According to r2SCAN+rVV10, the tetragonal (P42/nmc) phase of Hf0.5Zr0.5O2 doped with Na on 6.25% of cation sites, with 4.69% of the O sites vacant for charge compensation (stress-free, one quasi-random Hf15Zr15Na2O61 cell) (remark: not checked against measurements; the tetragonal cell is distorted, and is tetragonal only on average) has a bulk modulus K (VRH) of 192 GPa and a VRH shear modulus of 69 GPa.

According to r2SCAN+rVV10, Tb-substituted m-phase Hf0.5Zr0.5O2 (P21/c) with a Tb cation fraction of 18.8% and a compensating O-vacancy fraction of 4.69% (stress-free, one quasi-random Hf13Zr13Tb6O61 cell) (remark: not checked against measurements) has a bulk modulus K (VRH) of 180 GPa and a VRH shear modulus of 84 GPa.

According to r2SCAN+rVV10, polar orthorhombic ZrO2 (space group Pca2_1) with 3.12% of the cations replaced by La and 3.12% by V (stress-free, one quasi-random Zr30LaVO64 cell) (remark: not checked against measurements) has a bulk modulus K (VRH) of 187 GPa and a VRH shear modulus of 95 GPa.

According to r2SCAN+rVV10, Y,Cl-codoped monoclinic ZrO2 (P21/c) with Y on 3.12% of cation sites and Cl on 1.56% of anion sites (stress-free, one quasi-random Zr31YO63Cl cell) (remark: not checked against measurements) has a bulk modulus K (VRH) of 168 GPa and a VRH shear modulus of 94 GPa.

At the DFT-HSE06 level, polar orthorhombic (Pca21) Hf0.5Zr0.5O2 with Ba on 6.25% of the cation sites and Nb on 12.5% of the cation sites (stress-free, one quasi-random Hf13Zr13Nb4Ba2O64 cell) (remark: not checked against measurements) shows a bulk modulus K (VRH) of 138 GPa and a VRH shear modulus of 87 GPa.

According to DFT-PBEsol, polar orthorhombic ZrO2 (space group 29) with cation-site Ho at 18.8% and compensating O vacancies on 4.69% of the O sublattice (stress-free, one quasi-random Zr26Ho6O61 cell) (remark: not checked against measurements; the polar phase is strongly distorted; a more distorted form of the stress-free polar phase is lower) has a bulk modulus K (VRH) of 191 GPa and a VRH shear modulus of 77 GPa.

At the r2SCAN+rVV10 level, Pca2_1 Hf0.5Zr0.5O2:(Gd,Si) with 12.5% Gd and 6.25% Si on the cation sublattice and 3.12% charge-compensating V_O on the O sublattice (stress-free, one quasi-random Hf13Zr13Gd4Si2O62 cell) (remark: not checked against measurements; a more distorted form of the stress-free polar phase is lower) shows a bulk modulus K (VRH) of 190 GPa and a VRH shear modulus of 86 GPa.

According to r2SCAN+rVV10, Hf0.75Zr0.25O2 (Pca2₁) doped with Si at 6.25% of the cation sublattice (stress-free, one quasi-random Hf23Zr7Si2O64 cell) (remark: not checked against measurements; uncertain, as one strain is very soft) has a bulk modulus K (VRH) of 192 GPa and a VRH shear modulus of 89 GPa.